DFT results

orthorhombic CH4N2O (space group Pnma), at 6 GPa by LDA => atomic volume 6.2 Å³ per atom
triclinic ZnIn3AsTe4 (space group P1), P1-type order, 44% pairs of dissimilar atoms by GW (G₀W₀@r²SCAN) => calculated band gap 1.45 eV
orthorhombic Ce2GaAl4Si (space group Amm2) by LAK => density of states N(E) averaged over approximately EF ± 0.2 eV 1.141 states/eV per atom
purple plague (AuAl2) (space group Fm-3m), +4.5% [001]/[110] shear strain by HSE06 => calculated band gap 0.00 eV [expt.: unstrained AuAl2 (Fm-3m): band gap 0 eV (a metal, no gap)]
trigonal MgSb4Te7 (space group P-3m1) by r²SCAN+rVV10 => a-axis length 4.286 Å, lattice constant c 24.09 Å, density 6.084 g/cm^3, mean nearest-neighbour distance 3.003 Å
Y6IrO12 (space group R-3) by HSE06 => largest single-site spin moment (m_max) 1.752 μB
trigonal Sr2AgHgBi2 (space group P3m1), biaxially strained by -0.75% in the (0001) plane by LDA => density of states N(E) averaged over approximately EF ± 0.4 eV 0.259 states/eV per atom
orthorhombic MgHf4TiNi6 (space group Imm2), biaxially strained by -0.5% in the (001) plane by r2SCAN => atomic volume 15.1 Å³ per atom
orthorhombic Be2AsN3 (space group Cmc2_1), cell parameters taken from Be2PN3 by r2SCAN => calculated direct gap Eg,dir 4.763 eV
AuIF6 (space group Immm) by vdW-DF3-opt2 => atomic volume 21.7 Å³ per atom
monoclinic C6H10S6 (space group C2), at 6 GPa by rVV10 => atomic volume 10.4 Å³ per atom
ZnV2O4 (space group I41/amd), at 2 GPa by BEEF-vdW => total magnetic moment per atom 0.00 μB/atom
monoclinic Ni2Co3Cu3Al2 (space group Pm) by LDA => density of states N(E) averaged over approximately EF ± 0.2 eV 1.230 states/eV per atom, spin polarisation near the Fermi level -62.20 %, largest single-site spin moment (m_max) 1.613 μB
cubic MgTaIr2 (space group Fm-3m) by HSE06 => calculated band gap 0.00 eV
monoclinic TaPCl (space group Cm) by r²SCAN+D3(BJ) => ΔHf -0.73 eV/atom
C14 Laves phase TiCr2, biaxially strained by -3% in the (0001) plane by HISS => density of states N(E) averaged over approximately EF ± 0.4 eV 0.418 states/eV per atom, E_strain 26.93 meV per atom, average in-plane normal stress (+ tensile, − compressive) -11.22 GPa